Computed values

## NbAl3 (I4/mmm), D022 structure, in biaxial tension in (001), equal strains in the plane, free along its normal
DFT-r2SCAN results
strain energy at 0.8% biaxial strain: 2.2 meV atom⁻¹
strain energy at 2% biaxial strain: 13.0 meV atom⁻¹
strain energy at 4% biaxial strain: 49.1 meV atom⁻¹
strain energy at 6% biaxial strain: 104.3 meV atom⁻¹
strain energy at 8% biaxial strain: 175.1 meV atom⁻¹
strain energy at 10% biaxial strain: 258.1 meV atom⁻¹

## non-crystalline In–Ga–Zn oxide with [In]:[Ga]:[Zn] = 4:1:1, In atom (bonded to 5 O; 2.91 Å from the defect) at an O vacancy holding two H (charge 0; as two H on metals; the missing O was bonded to 3 In; nearest metals In at 2.1 Å, In at 2.2 Å, In at 2.2 Å, In at 3.0 Å and In at 3.4 Å)
LAK on r²SCAN geometries results
remark: such values missed their lab check, which had only other elements; a learned potential made the glass; the sign means little, as η is near 1
quadrupole coupling constant C_Q of ¹¹⁵In: 163 MHz

## amorphous In-Zn oxide (In:Zn = 2:1), In atom (bonded to 5 O and 1 H; to 6 O without the defect; 2.13 Å from the defect) at an O vacancy holding one H (charge +1; as H on metal; the missing O was bonded to 3 In and 1 Zn; nearest metals In at 1.9 Å, In at 2.3 Å, In at 2.3 Å, Zn at 2.7 Å and In at 3.3 Å)
DFT-r2SCAN results
remark: not checked against measurements; a learned potential made the glass; without the cell's charged background, about 0.2 eV higher per unit of positive charge; with the core hole its sign may differ
initial-state indium 1s core-electron binding energy minus its mean value in the film without defects: 0.10 eV
change in the atom's initial-state In 1s binding energy on introducing the defect: 0.28 eV

## bare (111)-oriented copper surface, O atom (bonded to O, and to 2 Cu of the surface) of intact adsorbed HO2, coverage 1.14 per nm²
RPBE ΔSCF on r²SCAN+rVV10 geometries results
remark: not checked against measurements; at best metastable, as a reacted form is lower
O 1s BE shift from O with 2 bonded H neighbors in H2O vapor (WF of the adsorbate-free surface added): -4.61 eV

## non-crystalline SiO2 with 1 mol of OH per 6 mol of Si (simulation cell Si36O75H6), reaction Si-OH + CH3OH → Si-OCH3 + H2O of one molecule with one Si-OH bond, at one 1.61 Å bond picked as typical, with the attacked Si bonded to 4 O, and the leaving O to 1 H and 1 Si at an angle of 123° to the bond
PBE0-D3(BJ) on r²SCAN+rVV10 geometries results
remark: not checked against measurements; the glass is a bond-switching model; other bonds change too
energy of the pre-reaction complex relative to the gas-phase molecule and the bare glass: -0.63 eV

## wurtzite GaN (P63mc), O on N's site next to interstitial H, net spin 1 μB at charge +1 and 0 μB at charge 0, in a metastable form at charge +1
DFT-HSE06 results
remark: one charge is never the lowest (negative U); the pair isn't bound at some charges
(+/0) charge transition level above the VBM: 1.14 eV
donor ionization energy (+/0): 2.07 eV

## surface-hydroxylated α-Al2O3(1-102) with both non-bridging (4.1 nm⁻²) and bridging (4.1 nm⁻²) OH, band of the O-H stretch of hydrogen-bonded OH bonded to three Al (the 3rd highest in wavenumber of 3 such; one mode per cell) at the reacting site after the step O-H* + SiMe3(NMe2) → O-SiMe3* + HNMe2, 1.2 nm² cell
r²SCAN+rVV10 results
remark: the product may have lower forms
average length of the stretching bonds: 1.016 Å
interatomic force constant along the bond axis, from the Cartesian Hessian: 28.0 eV/Å²
hydrogen-to-oxygen distance in the hydrogen bond: 1.63 Å

## a-InGaO (In:Ga = 1:2), Ga atom (bonded to 4 O; 2.33 Å from the defect) at interstitial H (charge +1; as a hydroxyl; nearest metals Ga at 2.3 Å, Ga at 2.7 Å, In at 2.7 Å, Ga at 2.8 Å and Ga at 2.9 Å)
LAK on r²SCAN geometries results
remark: such values missed their lab check; a learned potential made the glass; includes a lasting rearrangement of the glass
C_Q (e²qQ/h) of ⁷¹Ga: 17.8 MHz

## ZnS (F-43m), fluorine replacing sulfur at the intrinsic stacking fault on the (111) plane, charge +1
HSE06 on r²SCAN geometries results
remark: not checked against measurements
dopant segregation energy at the site closest to the fault plane, taken from the side of the polar fault with the lower dopant energy, negative values meaning segregation is favored: -0.002 eV
dopant segregation energy at the most favorable site near the fault, taken from the side of the polar fault with the lower dopant energy, negative values meaning segregation is favored: -0.019 eV

## clean NiSi(010) (Pnma setting, b the shortest axis), surface Ni atom (bonded to 4 Si, and to C of the adsorbate; 0.3 Å above the adsorbate-free surface's top heavy atom; one of 2 alike) beside intact adsorbed dicobalt hexacarbonyl tert-butylacetylene, coverage 0.44 per nm²
RPBE ΔSCF on r²SCAN+rVV10 geometries results
remark: its lab check passed, but had no case like this; the thin slab distorts; the surface is metastable, as it has a lower form; partly dissociated, with a bond stretched by over 18%; a bond of the surface opens
E_B(Ni 2p3/2) − E_B(substrate Ni 2p3/2): -0.45 eV

## gaseous SbOF3, name: trifluorooxoantimony
binary-encounter-Bethe (BEB) theory on Hartree-Fock orbitals with an ωB97M-V threshold results
remark: this method missed its lab check
maximum of the total ionization cross section σ_ion(E) for electron collisions: 7.18 Å²

## transition state of oxygen in-diffusion at the (10-11) surface of ruthenium, 1.5 O atoms/nm², between its most stable site on the surface and that up to 2.15 Å deep
rev-vdW-DF2 results
vertical offset of O above the highest atoms of the clean substrate: -0.48 Å
r(O–nearest Ru): 1.90 Å
atoms-in-molecules (AIM) charge of oxygen: -0.92 e